DFT results

| compound | space group | case | functional | result |
|---|---|---|---|---|
| silicon(IV) chloride | I-43m | at the lattice parameters of SiBr4 | rev-vdW-DF2 | photon energy at which the absorption coefficient reaches 10 μm⁻¹ 6.423 eV; spectral reflectance at 589 nm 5.500 %; n at 589 nm 1.613; extinction coefficient at 589 nm 0.000; n at 193 nm 2.164; extinction coefficient at 193 nm 0.148 |
| InCrO2 | C2/m | -0.75% biaxial strain in the (010) plane | DFT (PBEsol) | density of electronic states g(E) within roughly 0.4 eV on either side of the Fermi level 0.240 states/eV per atom; highest spin moment of any atom 2.653 Bohr magnetons; E_strain 1.466 meV atom⁻¹; mean in-plane normal stress in the tension-positive convention -2.422 GPa |
| VCo5Ga6 | Immm | +2% biaxial strain in the (010) plane | DFT (PBEsol) | unit-cell edge length a 4.115 Å; cell parameter along the b axis 5.698 Å; lattice parameter c 12.35 Å; density 8.762 g/cc; nearest-neighbor distance averaged over all atoms 2.470 Å; shortest V–neighbor distance in the first coordination shell 2.546 Å |
| Al6 Ti1 W2 | C222 | pressure: 6 GPa | EAM (force field) | V/N 16.3 Å^3/atom |
| C1 Pb1 Zr3 | Cmcm | +1.6% (010) biaxial strain | DFT (r2SCAN) | density of electronic states g(E) within roughly 0.2 eV on either side of the Fermi level 0.502 states/eV per atom; E_strain 5.662 meV atom⁻¹; mean in-plane normal stress in the tension-positive convention 2.884 GPa |
| Au1 Cu1 Ga2 La1 | P4/nmm | +0.5% (001) biaxial strain | DFT (r2SCAN) | density of electronic states g(E) within roughly 0.2 eV on either side of the Fermi level 0.535 states/eV per atom; mean in-plane normal stress in the tension-positive convention 0.634 GPa |
| Br6 Mg1 Sb1 Tl1 | P312 | - | DFT (PBEsol) | V/N 33.9 Å^3/atom |
| YLu5Ru4Ni2 | I4/mmm | - | SevenNet-0 (machine-learned potential) | V/N 18.5 Å^3/atom |
| ordered Cd0.75Zn0.25Se0.75Te0.25 | Pmm2 | - | DFT (PBEsol) | computed direct gap E_g,dir 0.403 eV |
| In4 S3 Si1 | Fmmm | - | DFT (r2SCAN) | density of electronic states g(E) within roughly 0.4 eV on either side of the Fermi level 0.235 states/eV per atom |
| Co4Pt5Cu | P4/mmm | +1% biaxial strain in the (001) plane | DFT (LDA) | density of electronic states g(E) within roughly 0.2 eV on either side of the Fermi level 1.080 states/eV per atom; near-E_F spin polarization -52.70 %; highest spin moment of any atom 1.837 Bohr magnetons; MAE (positive for easy axis) 0.555 meV atom⁻¹; magnetocrystalline anisotropy energy per unit volume (positive values favor an easy axis) 6.962 MJ/m³; local orbital moment on the most magnetic species 0.080 Bohr magnetons |
| ditantalum silicide | I4/mcm | +1.6% uniaxial strain parallel to [100] | DFT (PBEsol) | density of electronic states g(E) within roughly 0.2 eV on either side of the Fermi level 0.558 states/eV per atom; E_strain 2.841 meV atom⁻¹; uniaxial stress (+ tensile, − compressive) 3.744 GPa |